Computed values

We ran r2SCAN+rVV10 on a random substitutional alloy of In5.25Ga1.75Te10 (space group R32) and found that its average volume per atom is 35 Å³ per atom.
We ran DFT (r2SCAN) on the (110) surface plane of cubic potassium fluorosilicate (outermost layer 2 F, subsurface K2SiF2, from the bulk band edges) and found that its electron affinity χ is 0.5 eV.